Within MACE-MPA-0 (machine-learned potential), a chlorine-on-selenium substitution in HfSSe (P-6m2) (1 in 8) (remark: doubtful: it includes the strain energy of another functional's geometry) is found to have a substitution energy of -1.0 eV.
Within GGA-PBEsol, a germanium-on-boron substitution in AlBN2 (P3m1) (under -1% of biaxial strain in the (0001) plane, 1 in 9) is found to have a substitution energy of 3.3 eV.
Within PET-MAD-S 1.6 (machine-learned potential), Zr substituting for La in LaYCu2Sb4 (P4mm) (1 in 4) is found to have a substitution energy of 1.8 eV.
Within LAK, a tin-on-germanium substitution in Si2CGe (P3m1) (1 in 9) (remark: doubtful: it includes the strain energy of another functional's geometry) is found to have a substitution energy of 1.9 eV.
Within GGA-PBEsol, substitutional boron in carbon (R-3m) (under +0.5% of biaxial strain in the (111) plane, 1 in 32) is found to have a substitution energy of 1.1 eV.
An aluminum-on-zinc substitution in indium gallium zinc oxide (R3m) (1 in 7) was studied in LDA (remark: doubtful: it includes the strain energy of another functional's geometry), where its substitution energy equals -3.3 eV.
Ge substituting for Al in RuAl (R-3m) (under -1.5% of biaxial strain in the (111) plane, 1 in 16) was studied in SevenNet-l3i5 (machine-learned potential), where its substitution energy equals 0.6 eV.
A gallium-on-silicon substitution (site 1 of 3) in SnSi3Ge4 (R3m) (1 in 12) was studied in SevenNet-0 (machine-learned potential), where its substitution energy equals -0.1 eV.
A hafnium-on-titanium substitution (site 1 of 2) in TiSi2C3 (P3m1) (1 in 8) was studied in GGA-PBEsol, where its substitution energy equals 0.5 eV.
A tantalum-on-tungsten substitution in WMoS2Se2 (P3m1) (1 in 4) was studied in vdW-DF-C09 (remark: doubtful: it includes the strain energy of another functional's geometry), where its substitution energy equals -0.8 eV.
Within GGA-PBEsol, a platinum-on-cobalt substitution in AlCo (P-6m2) (1 in 18) is found to have a substitution energy of -1.0 eV.
Within GGA-PBE, Y substituting for Sc in ScSbO4 (Cmmm) (1 in 4) is found to have a substitution energy of 0.1 eV.
A nickel-on-zinc substitution (site 1 of 5) in CdZn5O6 (P3m1) (1 in 15) was studied in r²SCAN (remark: doubtful: it includes the strain energy of another functional's geometry), where its substitution energy equals 2.0 eV.
Within PBE+D3(BJ), Br substituting for S (site 2 of 3) in NbWS3Se (P3m1) (1 in 12) is found to have a substitution energy of 0.7 eV.
Within AM05, a ruthenium-on-molybdenum substitution in a sheet of WMoO4 (1 in 6) is found to have a substitution energy of 4.8 eV.
Within r²SCAN, a lead-on-tin substitution in vacancy-ordered double perovskite rubidium hexabromostannate(IV) (1 in 4) is found to have a substitution energy of 1.3 eV.